rev-vdW-DF2 predicts that *CCHCHCHO → *CCHCHCO + *H over Pt(111) has a C-H bond length in the transition state (breaking bond) of 1.56 Å, an imaginary frequency of the transition state (magnitude, rigid slab) of 619 cm-1, a net charge on the adsorbate at the saddle point (Bader partitioning) of -0.17 e and a ZPE difference between transition state and initial state of -0.14 eV. transition-state theory on RPBE//r²SCAN+rVV10 gives the reaction O-H* + Si2H6 → O-SiH3* + SiH4 (first ligand exchange) on monoclinic HfO2(-111) hydroxylated to 2.3 terminal OH/nm² and 2.3 bridging OH/nm² (lateral cell size 1.31 nm²) (remark: r2SCAN+rVV10 missed its lab check on barriers; this method's largest rise lies between other states) a log10 of the reaction rate per free site (s⁻¹) from the gas phase at 1 Torr and 100 °C of -15.6, a log10 of the reaction rate per free site (s⁻¹) from the gas phase at 1 Torr and 200 °C of -12.2, a log10 of the reaction rate per free site (s⁻¹) from the gas phase at 1 Torr and 300 °C of -9.9 and a log10 of the reaction rate per free site (s⁻¹) from the gas phase at 1 Torr and 400 °C of -8.3. GGA-PBEsol gives a superlattice of alternating (110) layers of perovskite SrTiO3 and SrHfO3 (alternating 2 and 2 cation layers, stress-free, SG Pc (No. 7), pseudocubic a ≤ b) (remark: not checked against measurements) a lattice parameter along the a axis of 3.977 Å, a lattice parameter b of 3.977 Å, a cell parameter along the c axis of 4.026 Å, a V_cell/Z of 63.68 Å3 and an average bond angle at the anions bridging octahedra of 161.6 °. ωB97X-D3(BJ) predicts that the protonolysis reaction HfI4 + CH3C(O)OH → Hf(CH3C(O)O)I3 + HI in the gas phase has an entropy change of the reaction at 298 K and 1 bar of -4.4 J/(mol K) and a zero-point energy correction to the reaction enthalpy of -14.9 kJ/mol. r²SCAN with semicore states gives an O atom (bonded to 3 In at 2.05 to 2.15 Å) (the lower in coupling of 2 such) in amorphous In2O3 (defect-free, quenched sample 7) (remark: such values missed their lab check; a learned potential made the glass) a ¹⁷O quadrupolar coupling constant C_Q of 4.95 MHz. RPBE at r²SCAN's lattice predicts that the Ca-H pair (Ca_Al–H_i) in aluminum nitride (AlN) (charge 0, Cs symmetry, local vibrational mode: the 3rd highest of 3, a bend or wag of H across its bond to N) has an ω_harm of 989 cm-1. r²SCAN on HSE06 geometries predicts that the C-Mg pair (C_B–Mg_B) in hexagonal boron nitride (at the measured lattice, charge -1, spin 1/2, about C1 symmetry, nucleus: C with 3 N at 1.33 to 1.43 Å, part of the defect and with the most spin) (remark: this charge is never the stable one) has a spin density integrated over the atom's Voronoi cell of 0.454 electrons. HISS gives the C-N pair (C_i–N_i) in silicon (Si) (total magnetic moment 1 μB for q = 0 and 0 μB for q = -1) a generalized coordinate change ΔQ, charge states 0/-1 of 0.77 amu^½ Å and a maximum atomic displacement between charge states 0 and -1 of 0.06 Å. rev-vdW-DF2//r²SCAN+rVV10 predicts that the etch step Cl2(g) → Cl (on a further Ge) + Cl (on a further Ge), with the surface's Ge-Ge and Ge-Ge parted, and Ge-H formed (the first reaction of Cl2 near the Ge-Ge back bond of (*Ge)2GeCl2; once the site has reacted with 1 HCl) on Ge(111), with one H on each top Ge atom (1.25 nm² cell) (remark: not checked against measurements) has an initial-state adsorption energy Ead (negative for binding) of -0.34 eV and a ΔE_rxn from isolated reactants to product of -1.09 eV. RPBE//rev-vdW-DF2 predicts that HI(ads) → H(ads) + I(ads) on Co/Si-terminated CoSi(100) with a preadsorbed I coverage of 6.0 nm⁻² (lateral cell area: 1.17 nm²) (remark: the reactant is unbound in this method, so this means little) has an intrinsic activation energy of the surface step, from the adsorbed reactant of 1.13 eV. r²SCAN on HSE06 geometries gives the Zn-Zn pair (Zn_Al–Zn_Al) in α-aluminum oxide (charge -1, spin 1/2, about C1 symmetry, nucleus: O with 3 Al at 1.82 to 1.95 Å and 1 Zn at 2.15 Å, 2.78 Å from the atom with the most spin) (remark: HSE06, which gave the structure, may spread the hole too far; in a test radical the isotropic part was over 25% off the all-electron value) an isotropic hyperfine interaction with the oxygen-17 nucleus of -12.9 MHz and an A_dip(¹⁷O) (A∥ = A_iso + 2A_dip) of -12.9 MHz. r²SCAN with semicore states gives an O atom (bonded to 4 Zn at 1.90 to 2.05 Å) in amorphous oxide of In and Zn in the atomic ratio 1:3 (quenched structure 7, no defects) (remark: such values missed their lab check; a learned potential made the glass) a ¹⁷O quadrupolar coupling constant C_Q of 1.60 MHz. HSE06 ΔSCF on r²SCAN+rVV10 geometries gives a Sn atom (in Cl2Sn; bonded to 2 Cl, and to 2 O of the surface) of the adsorbed product of the step O-H* + O-SnCl3* → (O)2SnCl2* + HCl (earlier: SnCl4 binds at O-H and loses Cl as HCl) on amorphous SiO2 with a surface OH density of 4.1 nm⁻² (adsorbed at a surface density of 0.69 × 10¹⁴ per cm²) (remark: its lab check passed, but had no case like this; one small patch, and a learned potential made the glass; the surface is metastable, as it has a lower form; its calibration, in a metal, may not carry over; the product may have lower forms) a Sn 3d5/2 core ionization energy (relative to the vacuum level of the surface with no adsorbate, calibrated using one experimental peak) of 494.19 eV. LC-ωPBE-D3(BJ)/SMD//B3LYP-D4 predicts that wet cleavage of the Si-O bond of Si(CH2CH2CF3)(OH)2-OSiH3 by water, no added acid or base (cluster model of a low-k film or silane monolayer) (associative route in pure H₂O, 3 explicit waters in addition to the reactants) (remark: this method missed its lab check; in ωB97M-V/SMD it lies below a neighboring minimum, so is no barrier from that side) has a Gibbs free energy of the first transition state (Si-O bond formation and 2 H transfers) relative to the separated reactants at 25 °C of 100.1 kJ/mol and a free energy of the second transition state (Si–O bond breaking and hydrogen transfer) with respect to the isolated reactants at 25 °C of 94.4 kJ/mol. HSE06 on r²SCAN geometries gives an In atom (bonded to 4 O and 1 H; to 4 O without the defect; 2.13 Å from the defect) at interstitial H (charge -1; as H on metal; nearest metals Ga at 1.7 Å, In at 2.1 Å, In at 2.1 Å, In at 2.9 Å and Ga at 3.2 Å) in amorphous InGaZnO_x (In/Ga/Zn molar ratio 3/2/1) (remark: such values missed their lab check, which had only other elements; a learned potential made the glass; usually not the lowest form at this charge) a C_Q (e²qQ/h) of ¹¹⁵In of 288 MHz. HISS gives a vacant O site near the interface of SiO2 on both polar faces of GaN (1.8 Å into the amorphous SiO2 from interface 2, the N face, (000-1), of GaN against SiO2, total charge +1, reaction: H in the O vacancy → the vacancy + H on a nearby anion) (remark: one path at one site in one model; not checked against measurements) an ETS − EIS of 1.58 eV, a reverse reaction barrier of 1.09 eV and a reaction energy of 0.49 eV. PW6B95-D3(BJ)//ωB97X-D3(BJ) gives the protolysis reaction HI + SiI(CH3)2(N(CH3)2) → CH4 + SiI2(CH3)(N(CH3)2) in the gas phase a ΔrH(298 K) of -82.6 kJ/mol. HSE06 predicts that Gd at the Ge position in orthorhombic germanium selenide has a nearest-neighbour distance dNN of Gd (neighbour: Se), charge +1 of 2.87 Å and a Gd off-site displacement, q = +1 of 0.62 Å. PBEsol on rescaled r²SCAN geometries predicts that a free-standing [2-1-10] NW (diameter 1.07 nm) of tantalum disilicide (TaSi2) [P6222] (wire stoichiometry Ta10Si20, 30 atoms in the 1D unit cell, temperature 300 K, axial current flow) (remark: not checked against measurements; partly reconstructed from the ideal cut; functionals differ widely on its moments) has a conductance in the ballistic limit of 2.76 G₀, a Sharvin conductance per unit area of 0.238 ×10¹⁵ S/m², a specific ballistic conductance (G/A) divided by its bulk value of 0.635 and an electrical conductivity normalized to the bulk value for the same constant relaxation time of 0.224. r²SCAN gives the bound Br–vacancy pair, with the vacancy on the Al site, in trinickel aluminide (Ni3Al) [Pm-3m] (Br at a site neighboring 12 Ni) (remark: run without spin, though r2SCAN would give the crystal moments) a nearest Br–Ni separation of 2.55 Å and a Br–vacancy distance (vacancy on the nearest ideal Al site) of 0.00 Å. PBEsol at r²SCAN's lattice gives the N-N pair (N_O–N_O) in rhombohedral LAO [R-3c] (charge +3, C1 symmetry, local vibrational mode: the only one, mainly a stretch of N-N) (remark: its lab check passed, but had no case like this) an ω_harm of 1798 cm-1. r²SCAN gives the Ge_Si–C_Ni pair with C off-center in nickel monosilicide (NiSi) [Pnma] (MnP structure, supercell of 96 lattice sites, interatomic distance 3.41 Å, site-to-site distance 3.93 Å, 1 shared host neighbour(s), C bonded to 4 Si and 1 Ni) a relaxation volume change ΔV_rel on pairing of 0.0 Å3, a largest displacement among the host lattice atoms of 0.65 Å, a q_Bader(Ge) of 0.24 e, a nearest Ge–Ni separation of 2.31 Å, a Ge off-site displacement of 0.05 Å and a q_Bader(C) of -2.53 e. PBEsol on rescaled r²SCAN geometries gives a free-standing 0.68 nm thick (11-20) film of Ru [P63/mmc] (5 atomic layers, with 5 O atoms/nm² adsorbed in an ordered layer on the top face) (remark: functionals differ widely on its moments) a largest atomic moment, m_max of 0.00 Bohr magnetons. binary-encounter-Bethe (BEB) theory on G0W0 levels//ωB97X-D3(BJ) gives gaseous SbO(OH)2 (name: dihydroxooxoantimony) (remark: not checked against measurements) a total electron impact ionisation cross-section at 12 eV of 0.116 Å², a total electron impact ionisation cross-section at 15 eV of 1.00 Å², a total electron impact ionisation cross-section at 20 eV of 2.94 Å², a total electron impact ionisation cross-section at 30 eV of 5.85 Å², a total electron impact ionisation cross-section at 50 eV of 8.53 Å² and a total electron impact ionisation cross-section at 70 eV of 9.32 Å². LAK on r²SCAN geometries predicts that an O atom (bonded to 2 In and 1 Ga; 2.67 Å from the defect) at an O vacancy (charge +2; the missing O was bonded to 4 In; nearest metals In at 2.2 Å, In at 2.4 Å, In at 2.6 Å, Ga at 2.7 Å and In at 2.8 Å) in amorphous InGaZnO_x (In/Ga/Zn molar ratio 2/3/1) (remark: such values missed their lab check; a learned potential made the glass) has a ¹⁷O quadrupolar coupling constant C_Q of 5.21 MHz. PBEsol ΔSCF on r²SCAN geometries gives B on Si's site next to Sb on Si's site in zinc-blende SiGe [F-43m] (an ordered alloy, charge 0, atom: Ge with 1 B at 2.12 Å, 2 Si at 2.42 Å and 1 Sb at 2.64 Å, 2.1 Å from the defect) (remark: such values missed their lab check; one k-point can split like atoms by about 0.3 eV) a Ge 2p core-level binding energy shift from the defect-free crystal of 0.15 eV. PBEsol ΔSCF on r²SCAN+rVV10 geometries gives a W atom (bonded to 5 Cl, and to 3 Rh of the surface) of intact adsorbed WCl5 on bare Rh(111) surface (adsorbed at a surface density of 1.01 × 10¹⁴ per cm²) (remark: not checked against measurements; includes a rearrangement of the slab; may be in another magnetic state; at best metastable, as a reacted form is lower; less sure for a transition metal in a compound) a XPS chemical shift of W 4f7/2 vs. W bonded to 6 F in WF6(g) (adsorbate-free surface work function added) of -7.66 eV. LDA gives Co substituting for Ni at the Σ3 (111)[1-10] symmetric tilt grain boundary in CsCl-type NiAl (7.04 at/nm² of solute) (remark: the functionals differ on the solute's moment) a Co solute magnetic moment of 0.00 Bohr magnetons. RPBE + harmonic transition-state theory on rescaled r²SCAN geometries and vibrations gives C migration by the interstitial mechanism in PtAl2 [Fm-3m] (at rest C takes a site of Pt and pushes that atom out) (remark: not checked against measurements; the lowest interstitial has a host atom off its site, which may take a high barrier to reach; in the undisturbed crystal it would dissolve less, bind to vacancies more strongly and perhaps move faster) a log10 diffusivity (m²/s, T = 100 °C) of -24.0, a log10 diffusivity (m²/s, T = 400 °C) of -16.6, a log10 diffusivity (m²/s, T = 800 °C) of -13.1, an apparent activation energy of the diffusion coefficient at 400 °C of 1.23 eV and a log10 of the diffusion pre-exponential factor D0 (m²/s) at 400 °C of -7.3. r²SCAN gives ZnSe (F-43m) with Ga replacing 1.56% of the Zn atoms (3.4×10²⁰ cm⁻³) (periodically doped with neutral impurities, r2SCAN cell parameters from before doping, excluding SOC) (remark: the same calculation in HSE06 missed its lab check) a calculated change in Eg on adding as many electrons to the undoped host in jellium of -0.008 eV, an upward shift of the absorption onset energy (pristine host, same electron density, uniform neutralising background) of 0.947 eV, an optical effective mass of the undoped host with the same number of electrons added in a jellium background of 0.300 m_0 and an unscreened plasma frequency of the undoped host with the same number of electrons in a jellium background of 1.26 eV. HSE06 ΔSCF on r²SCAN+rVV10 geometries predicts that a C atom (in C3H8AlO2; bonded to H, O and 2 C) of the adsorbed product of the step O-AlMe(OiPr)* + H2O → O-Al(OH)(OiPr)* + CH4 (earlier: AlMe2(OiPr) monomer binds at O-H and loses Me as CH4) on hydroxylated (0001) slab of hexagonal La2O3 (OH coverage: 10.0 nm⁻²) (adsorbed at a surface density of 0.83 × 10¹⁴ per cm²) (remark: not checked against measurements; one of several forms of this termination; the surface is metastable, as it has a lower form; the product may have lower forms; a little less sure, as it converged slowly) has a C 1s core-level shift (CLS) referenced to the C atom with H, O and 2 C neighbors in gas-phase Al(CH3)2(OiPr) of -1.41 eV. RPBE//rev-vdW-DF2 gives SiCl adsorbed on Si-terminated tetragonal WSi2(112) precovered with 14.5 O per nm² (1.24 nm² cell) (remark: the same calculation in rev-vdW-DF2 missed its lab check on clean surfaces; the surface itself rearranges; the layer rearranges into a higher form than its reference, and a lower one may exist; the layer has a lower arrangement that the search missed; may include a further rebuilding of the surface) an energy of formation from SiH4(g), HCl(g) and H2(g) of 0.45 eV and a ΔΔE_ads vs. clean surface (positive = weaker binding) of 1.09 eV.